First-principles data

formula & space group & system & theory & remark & result \\
\hline
CsKS & P4/nmm & (100) surface, 7.6 Å film & r²SCAN & - & ionization potential 3.0 eV \\
rhombohedral MgAu$_4$Zn$_2$Al(10-10) surface & R-3m & 3.9 Å thin film & HSE06 & - & calculated band gap 0.0 eV \\
orpiment (arsenic trisulfide) & P2$_1$/c & substitutional Br impurity at the S site (site 1 of 3), with 4.17% bromine & r2SCAN+D3(BJ) & - & lattice constant a 4.185 Å; lattice constant b 9.693 Å; lattice constant c 12.26 Å; mean distance from the doped site to its 2 nearest neighbours 2.780 Å; change in volume per atom -0.584 % \\
orthorhombic TaPt & Cmcm & - & EAM (force field) & - & volume 17 Å³ per atom \\
Pd$_3$Te & - & (110)-oriented film, t ≈ 14 Å, outermost Pd atoms replaced with Pt & PBEsol & doubtful: the cells may differ in a second way, such as a distortion that only some of them made, so their differences needn't come from the stated change & mean distance to the nearest neighbour 2.622 Å; height between the outermost atoms 12.74 Å; distance from a replaced site to the nearest atom of the rest of the film 2.678 Å \\
rhombohedral Na$_4$CdAs$_2$(11-20) surface & R-3m & 5.1 Å thin film & r2SCAN+D3(BJ) & doubtful: it includes the strain energy of another functional's geometry & surface energy 0.4 J/m² \\
Tl2ReCl6 & Fm-3m & (111) surface, 11.2 Å film & HISS & not the ground state & net magnetic moment 0.3 μB per atom \\
monoclinic Cs$_4$IrO$_4$(010) surface & C2/m & 6.7 Å thin film & HSE06 & - & electron affinity 0.7 eV \\
monoclinic In$_5$P$_2$As$_2$Sb & Cm & neutral H interstitial defect, supercell size: 30 atoms, reference: pure elements & r²SCAN & - & formation energy 1.6 eV \\
ilmenite zinc metastannate & - & substitutional Be impurity at the Zn site, substituted fraction x = 1/8 & HSE06 & - & substitution energy -1.2 eV \\
tetragonal MnCoZn$_2$ & I4/mmm & - & SevenNet-l3i5 (machine-learned potential) & doubtful: it relaxed to a cell whose proportions differ from the given one's by over 8%; without LO-TO splitting & highest zone-center phonon frequency 285 cm⁻¹ \\
monoclinic Sn$_4$GeSi$_9$ & Cm & neutral Sn vacancy defect (site 1 of 4), supercell size: 42 atoms, reference: pure elements & LDA & doubtful: it includes the strain energy of another functional's geometry & formation energy -0.1 eV \\
monoclinic Ag$_2$Cr$_2$SnS$_6$(110) surface & C2/m & 10.3 Å thin film & r²SCAN & - & electron affinity 5.0 eV \\
tetragonal InSn$_3$(100) surface & I4/mmm & 4.7 Å thin film & r²SCAN & - & calculated band gap 0.0 eV \\
trigonal Fe$_6$BSi$_2$ & P31m & neutral Si vacancy defect, calculated in a cell of 27 atoms & PBEsol+DMFT & - & largest lasting moment of a d shell in the paramagnet 1.871 μB; largest instantaneous moment of a d shell 2.381 μB \\
hexagonal CsCaAt$_3$ & P6$_3$/mmc & - & r²SCAN & - & lattice constant a 8.712 Å; lattice constant c 7.709 Å \\